Computed values

- permingeatite (Cu3SbSe4): HISS density of states within about 0.4 eV of the Fermi energy 0.059 states/eV per atom